compound & space group & case & method & result \\
\hline
PtTe2 & P-3m1 & -1.5% biaxial strain in the (10-10) plane, other dimensions held & PBE & lowest optical-branch frequency at the BZ center (negative for an imaginary mode) 99.98 1/cm \\
ZrTiN$_{2}$ & P$\bar{6}$m2 & (0001) in-plane biaxial strain of +1.5% & LDA & lowest optical-branch frequency at the BZ center (negative for an imaginary mode) 212.5 1/cm \\
GeSe & - & 2D sheet, same cell size and shape as SnSe & PBE & lowest optical-branch frequency at the BZ center (negative for an imaginary mode) 70.62 1/cm \\
Ge$_{3}$Si$_{5}$ & Amm2 & -2.4% axial strain in the [010] direction & SevenNet-l3i5 (machine-learned potential) & lowest optical-branch frequency at the BZ center (negative for an imaginary mode) 90.47 1/cm \\
Hg2SeTe & P3m1 & - & LDA & lowest optical-branch frequency at the BZ center (negative for an imaginary mode) 18.13 1/cm \\
MgZnO$_{2}$ & R3m & - & PBE & lowest optical-branch frequency at the BZ center (negative for an imaginary mode) 120.5 1/cm; orientationally averaged electronic relative permittivity ε$_{r}$,∞ 3.829 \\
Mg3CdO4 & Pm-3m & - & PBE & lowest optical-branch frequency at the BZ center (negative for an imaginary mode) 138.9 1/cm \\
Cu$_{6}$SnSb & Pmm2 & - & PET-OMAD-S (machine-learned potential) & lowest optical-branch frequency at the BZ center (negative for an imaginary mode) 80.15 1/cm \\